Computed values

Q: What does optB88-vdW on rev-vdW-DF2 geometries give for an ordered monolayer of the sulfonic acid C6H6O3S (R-SO3H → RSO3* + H*, R = phenyl, H* on a surface anion) on clean rutile SnO2 (110) surface (coverage 4.66 molecules nm⁻², 2 per surface cell) (remark: not checked against measurements; sensitive to the slab's thickness; not every molecule is bonded to the surface)?
A: The monolayer formation energy per molecule from the uncoated substrate and the vapor (negative values favorable) is -2.48 eV.

Task: estimate the optB88-vdW on rev-vdW-DF2 geometries result for an ordered monolayer of the phosphonic acid C6H6F9O3P (R-PO(OH)2 → RPO3H* + H*, R = 1H,1H,2H,2H-perfluorohexyl, H* on a surface anion) on clean rutile TiO2 (110) surface (coverage 2.09 molecules nm⁻², 2 per surface cell) (remark: not checked against measurements; sensitive to the slab's thickness).
Answer: monolayer formation energy per molecule from the uncoated substrate and the vapor (negative values favorable) -3.45 eV

Q: What does rev-vdW-DF2 give for an ordered monolayer of the amine C6H7N (R-NH2 → RNH2*, R = phenyl) on unmodified iridium (111) (coverage 3.93 molecules nm⁻², 2 per surface cell) (remark: not checked against measurements; a thicker slab probably binds a little more strongly)?
A: The monolayer formation energy per molecule from the uncoated substrate and the vapor (negative values favorable) is -1.25 eV and the ΔE_rxn per unit area (vs uncoated surface + gas, negative if exothermic) is -4.9 eV/nm².

Task: estimate the BEEF-vdW on rev-vdW-DF2 geometries result for an ordered monolayer of the phosphonic acid C12H27O3P (R-PO(OH)2 → RPO3* + H2, R = dodecyl) on unmodified platinum (111) (coverage 5 molecules nm⁻², 1 per surface cell) (remark: not checked against measurements).
Answer: monolayer formation energy per molecule from the uncoated substrate and the vapor (negative values favorable) 0.23 eV and bare-surface work function Φ0 5.92 eV

Q: What does BEEF-vdW on rev-vdW-DF2 geometries give for an ordered monolayer of the alcohol C10H5F17O (R-OH → RO* + H*, R = 1H,1H,2H,2H-perfluorodecyl, H* on a surface anion) on bare w-ZnO(10-10) (coverage 2.98 molecules nm⁻², 1 per surface cell) (remark: not checked against measurements; protons moved, so the layer isn't quite the equation's product)?
A: The monolayer formation energy per molecule from the uncoated substrate and the vapor (negative values favorable) is -1.96 eV.

Q: What does BEEF-vdW on rev-vdW-DF2 geometries give for an ordered monolayer of the phosphonic acid C6H6F9O3P (R-PO(OH)2 → RPO3H* + ½ H2, R = 1H,1H,2H,2H-perfluorohexyl) on unmodified gold (111) (coverage 2.29 molecules nm⁻², 1 per surface cell) (remark: not checked against measurements; without the herringbone reconstruction)?
A: The monolayer formation energy per molecule from the uncoated substrate and the vapor (negative values favorable) is -0.47 eV and the bare-surface work function Φ0 is 5.38 eV.

Task: estimate the BEEF-vdW on rev-vdW-DF2 geometries result for an ordered monolayer of the thiol C10H5F17S (R-SH → RS* + H*, R = 1H,1H,2H,2H-perfluorodecyl, H* on a surface anion) on pristine (001) facet of monoclinic-phase ZrO2 (coverage 1.86 molecules nm⁻², 1 per surface cell) (remark: not checked against measurements; the surface may rebuild to a lower form).
Answer: monolayer formation energy per molecule from the uncoated substrate and the vapor (negative values favorable) -1.88 eV

Q: What does optB88-vdW on rev-vdW-DF2 geometries give for an ordered monolayer of the carboxylic acid C11H5F17O2 (R-COOH → RCOO* + ½ H2, R = 1H,1H,2H,2H-perfluorodecyl) on uncoated RuAl(110) substrate (coverage 2.66 molecules nm⁻², 1 per surface cell) (remark: not checked against measurements; r2SCAN+rVV10's magnetism here may be an artefact)?
A: The monolayer formation energy per molecule from the uncoated substrate and the vapor (negative values favorable) is -2.54 eV.

Q: What does BEEF-vdW on rev-vdW-DF2 geometries give for an ordered monolayer of the alcohol C18H38O (R-OH → RO* + ½ H2, R = octadecyl) on unmodified aluminum (111) (coverage 4.84 molecules nm⁻², 1 per surface cell) (remark: not checked against measurements; a thicker slab binds a little more weakly)?
A: The monolayer formation energy per molecule from the uncoated substrate and the vapor (negative values favorable) is -1.90 eV.

Task: estimate the rev-vdW-DF2 result for an ordered monolayer of the thiol C12H26S (R-SH → RS* + ½ H2, R = dodecyl) on unmodified nickel (111) (coverage 4.81 molecules nm⁻², 1 per surface cell) (remark: not checked against measurements).
Answer: monolayer formation energy per molecule from the uncoated substrate and the vapor (negative values favorable) -2.59 eV, ΔE_rxn per unit area (vs uncoated surface + gas, negative if exothermic) -12.4 eV/nm² and bare-surface work function Φ0 5.38 eV

Q: What does r²SCAN+rVV10 on rev-vdW-DF2 geometries give for an ordered monolayer of the phosphonic acid C10H6F17O3P (R-PO(OH)2 → RPO3H* + ½ H2, R = 1H,1H,2H,2H-perfluorodecyl) on unmodified rhodium (111) (coverage 2.68 molecules nm⁻², 1 per surface cell) (remark: not checked against measurements)?
A: The monolayer formation energy per molecule from the uncoated substrate and the vapor (negative values favorable) is -2.33 eV and the bare-surface work function Φ0 is 5.24 eV.

Q: What does BEEF-vdW on rev-vdW-DF2 geometries give for an ordered monolayer of the thiol C6H6S (R-SH → RS* + ½ H2, R = phenyl) on unmodified copper (110) (coverage 3.19 molecules nm⁻², 2 per surface cell) (remark: not checked against measurements; without the metal adatoms that real thiolates bind; a thicker slab binds a little more weakly; a ring has leant over, and binds through its carbons)?
A: The monolayer formation energy per molecule from the uncoated substrate and the vapor (negative values favorable) is -1.26 eV.

Q: What does r²SCAN+rVV10 on rev-vdW-DF2 geometries give for an ordered monolayer of the phosphonic acid C6H7O3P (R-PO(OH)2 → RPO3* + H2, R = phenyl) on bare NiAl(110) (3.46 molecules per nm², 2 per cell) (remark: not checked against measurements; the molecules pull a cation off the surface, and may etch it)?
A: The monolayer formation energy per molecule from the uncoated substrate and the vapor (negative values favorable) is -3.23 eV.

Q: What does rev-vdW-DF2 give for an ordered monolayer of the amine C6H7N (R-NH2 → RNH2*, R = phenyl) on pristine (0001) surface of hexagonal La2O3 (coverage 3.74 molecules nm⁻², 2 per surface cell) (remark: not checked against measurements)?
A: The monolayer formation energy per molecule from the uncoated substrate and the vapor (negative values favorable) is -0.99 eV and the ΔE_rxn per unit area (vs uncoated surface + gas, negative if exothermic) is -3.7 eV/nm².

Task: estimate the rev-vdW-DF2 result for an ordered monolayer of the alcohol C8H18O (R-OH → RO* + H*, R = octyl, H* on a surface anion) on bare AlN(10-10) (3.24 molecules per nm², 1 per cell) (remark: not checked against measurements).
Answer: monolayer formation energy per molecule from the uncoated substrate and the vapor (negative values favorable) -3.73 eV and ΔE_rxn per unit area (vs uncoated surface + gas, negative if exothermic) -12.1 eV/nm²

Task: estimate the r²SCAN+rVV10 on rev-vdW-DF2 geometries result for an ordered monolayer of the amine C6H7N (R-NH2 → RNH2*, R = phenyl) on bare ZrN(100) (3.18 molecules per nm², 1 per cell) (remark: not checked against measurements).
Answer: monolayer formation energy per molecule from the uncoated substrate and the vapor (negative values favorable) -1.41 eV and bare-surface work function Φ0 2.28 eV